DFT results

Q: What does revTPSS give for IrPd (P4/mmm) (remark: doubtful: it includes the strain energy of another functional's geometry)?
A: The energy of mixing from Pd and Ir in the Fm-3m structure is 175.5 meV/atom.